Crystal  Symmetry  Case  Method  Result
ScLi$_{2}$  #139  -  GGA-PBEsol  average DOS within approximately ±0.2 eV of the Fermi level 0.942 states/eV per atom; average electron speed at the Fermi level 2.615 10⁵ m/s
rock-salt ScSe  Fm-3m  +1.6% uniaxial strain along [111]  r2SCAN meta-GGA  average DOS within approximately ±0.2 eV of the Fermi level 0.609 states/eV per atom; average electron speed at the Fermi level 6.520 10⁵ m/s; elastic strain energy 1.136 meV per atom; σ$_{uniaxial}$ (tensile > 0) 1.173 GPa